Computed values

Within DFT (PBEsol), BaSc₂ZrO₆ (#26) is found to have a formation energy of -3.39 eV/atom.

InGa2Al3P6 (Cm) was studied in DFT-LDA (remark: doubtful: it includes the strain energy of another functional's geometry), where its formation energy equals -0.45 eV/atom.